Calculated properties

When a surface In atom (bonded to 4 O, and to 2 F of the adsorbate; 1.3 Å below the adsorbate-free surface's top heavy atom) beside reacted MoF6 (turned into F6MoO (with O from the slab, on In and Zn)) on amorphous InGaZnO4 with 6.9 OH groups/nm² (surface concentration Γ = 0.86 nm⁻²) is calculated with r²SCAN ΔSCF on r²SCAN+rVV10 geometries (remark: its lab check passed, but had no case like this; one small patch, and a learned potential made the glass; the surface is metastable, as it has a lower form; other products may be lower), the XPS chemical shift of In 3d5/2 from the substrate component is 0.91 eV, the initial-state term of ΔEB(In 3d5/2) relative to the substrate line is 0.57 eV and the final-state (screening) contribution to the In 3d5/2 binding energy shift from the substrate line is 0.34 eV.